Computed values

PET-OMat-S (machine-learned potential) run on Ag-Rh compound Ag₃Rh [P6̄m2] finished: isotropic shear modulus μ (Hill approximation) = 39.15 GPa, E_Hill = 105.7 GPa, stiffness matrix element C11 = 189.9 GPa, stiffness matrix element C12 = 103.0 GPa, stiffness matrix element C13 = 70.20 GPa, stiffness matrix element C33 = 188.7 GPa
PBE run on Pb4Te3Se [Pm-3m] finished: isotropic shear modulus μ (Hill approximation) = 24.36 GPa, E_Hill = 60.86 GPa, Poisson's ratio (Hill) = 0.249, longitudinal wave speed cL in a polycrystal = 3.046 km/s, transverse wave speed cT in a polycrystalline solid = 1.761 km/s, Debye characteristic temperature from elastic data = 179.5 K
PET-OMat-S (machine-learned potential) run on Zn-In compound ZnIn₂ [Fm3̄m] finished: isotropic shear modulus μ (Hill approximation) = 6.10 GPa, E_Hill = 17.34 GPa, stiffness matrix element C11 = 47.51 GPa, stiffness matrix element C12 = 31.04 GPa, stiffness matrix element C44 = 4.99 GPa, Poisson's ratio (Hill) = 0.421
PBEsol run on potassium magnesium phosphide KMgP [P4/nmm] finished: isotropic shear modulus μ (Hill approximation) = 21.59 GPa, E_Hill = 52.99 GPa, stiffness matrix element C11 = 78.44 GPa, stiffness matrix element C12 = 8.92 GPa, stiffness matrix element C13 = 18.62 GPa, stiffness matrix element C33 = 46.67 GPa